Simulation summary

| crystal | space group | case | method | remark | defect formation energy [eV] |
|---|---|---|---|---|---|
| Cu$_{2}$SiSe$_{4}$ | I$\bar{4}$2m, no. 121 | neutral antisite Cu on the Si sublattice (CuSi), vs. pure elements, 35 atoms/cell | SevenNet-0 (machine-learned potential) | - | 2.00 |
| Ba$_{2}$PtInO$_{6}$ | Fm$\bar{3}$m, no. 225 | neutral interstitial B atom (B$_{\mathrm{i}}$), vs. pure elements, 30 atoms/cell | DFT-HSE06 | doubtful: it includes the strain energy of another functional's geometry | -3.34 |
| Sc6SiAs2Se3 | C2/m | neutral As vacancy, 36-atom cell, from the pure elements | DFT-PBEsol | - | 3.39 |
| ordered In$_{0.25}$Ga$_{0.625}$Al$_{0.125}$P | P3m1, no. 156 | neutral missing P atom (VP) (site 3 of 8), vs. pure elements, 48 atoms/cell | DFT-r2SCAN | - | 2.05 |
| Sr$_{4}$Nb$_{3}$O$_{10}$ | I4/mmm, no. 139 | neutral missing Sr atom (VSr) (12-fold site), vs. pure elements, 34 atoms/cell | PET-OMAD-S (machine-learned potential) | - | 2.25 |
| InB$_{5}$N$_{4}$As$_{2}$ | Cm, no. 8 | neutral missing B atom (VB) (site 1 of 5), vs. pure elements, 36 atoms/cell | DFT-HSE06 | doubtful: it includes the strain energy of another functional's geometry | 1.31 |
| PtNiCu$_{2}$ | I4/mmm, no. 139 | neutral antisite Ni on the Cu sublattice (NiCu), vs. pure elements, 32 atoms/cell | PET-OMat-S (machine-learned potential) | - | 0.02 |
| ZrV$_{4}$W | F$\bar{4}$3m, no. 216 | neutral antisite vanadium on the W sublattice, vs. pure elements, 24 atoms/cell | PET-OMAD-S (machine-learned potential) | - | 0.64 |
| ordered Ga$_{0.875}$Al$_{0.125}$P$_{0.5}$As$_{0.5}$ | R3m, no. 160 | neutral antisite Ga on the P sublattice (GaP) (site 4 of 4), vs. pure elements, 48 atoms/cell | DFT (LDA) | doubtful: it includes the strain energy of another functional's geometry | 2.23 |
| Sr$_{2}$PdGe$_{2}$ | C2/m, no. 12 | neutral missing Ge atom (VGe) (9-fold site), vs. pure elements, 30 atoms/cell | r²SCAN+D3(BJ)-ATM | doubtful: it includes the strain energy of another functional's geometry | 1.64 |
| Sc$_{4}$ZrCu | P4/mmm, no. 123 | neutral interstitial N atom (N$_{\mathrm{i}}$), vs. pure elements, 24 atoms/cell | SevenNet-l3i5 (machine-learned potential) | - | -3.81 |
| Ca$_{4}$ZnSn$_{2}$ | R$\bar{3}$m, no. 166 | neutral interstitial H atom (H$_{\mathrm{i}}$), vs. pure elements, 28 atoms/cell | AM05 | doubtful: it includes the strain energy of another functional's geometry | 0.17 |